Computed values

* amorphous SiO2 with 4.1 OH per nm², reaction O-H* + MoO2Cl2 → O-MoO2Cl* + HCl at a full inhibitor layer of butyl(dimethylamino)dimethylsilane (bound by SiMe2(nBu)(NMe2) + H* → SiC6H15* + C2H7N; 2.1 per nm²), 1.45 nm² cell, gas at 10 Pa: transition-state theory on ωB97M-V//r2SCAN+rVV10 (remark: not checked against measurements; one patch of a glass that a learned potential made; the slab has a lower form; with estimated vibrations) log10 of the net rate per site in s⁻¹, ignoring competing reactions (250 °C) -4.6, log10 of the net rate per site in s⁻¹, ignoring competing reactions (400 °C) -3.6, log10 of the net rate per site in s⁻¹, ignoring competing reactions (550 °C) -3.0
* amorphous HfO2 surface bearing 6.7 OH groups per nm², reaction C5H13O2Si* + H2O → C5H14O3Si + H* at a full inhibitor layer of trimethoxy(propyl)silane (bound by Si(nPr)(OMe)3 + H* → SiC5H13O2* + CH4O; 2.5 per nm²), surface cell area 1.19 nm², p = 10 Pa: transition-state theory on optB88-vdW//r2SCAN+rVV10 (remark: r2SCAN+rVV10 missed its lab check on layers' densities and losses; a higher saddle may lie on the way; one patch of a glass that a learned potential made; the loss may only thin the layer; with estimated vibrations) log10 of the net rate per site in s⁻¹, ignoring competing reactions (150 °C) -9.9, log10 of the net rate per site in s⁻¹, ignoring competing reactions (250 °C) -8.0, log10 of the net rate per site in s⁻¹, ignoring competing reactions (350 °C) -6.6, log10 of the net rate per site in s⁻¹, ignoring competing reactions (450 °C) -5.6